DFT results

Within DFT-r2SCAN, Pt3Ge2 (Cmcm, No. 63) is found to have a rise of the highest Raman-active line for 1% of linear compression of 12.1 cm⁻¹.

Within DFT-r2SCAN, PtGe2 (Pnnm, No. 58) is found to have a rise of the highest Raman-active line for 1% of linear compression of 14.5 cm⁻¹.

Within DFT-r2SCAN, CuHf2Ge2 (P4/mbm, No. 127) is found to have a rise of the highest Raman-active line for 1% of linear compression of 13.1 cm⁻¹.

Within DFT-r2SCAN, PtNbGe (Pnma, No. 62) is found to have a rise of the highest Raman-active line for 1% of linear compression of 14.46 cm⁻¹.

Within r2SCAN+rVV10, SbSiTe3 (R-3) is found to have a rise of the highest Raman-active line for 1% of linear compression of 2.19 cm⁻¹.

stannite Cu2HgGeTe4 (I-42m) was studied in r2SCAN+rVV10, where its rise of the highest Raman-active line for 1% of linear compression equals 10.0 cm⁻¹.

Ni2LaGeSb (P4/nmm, No. 129) was studied in r2SCAN+rVV10, where its rise of the highest Raman-active line for 1% of linear compression equals 15.6 cm⁻¹.

Within DFT-r2SCAN, WGeAs (C2/m, No. 12) is found to have a rise of the highest Raman-active line for 1% of linear compression of 16.7 cm⁻¹.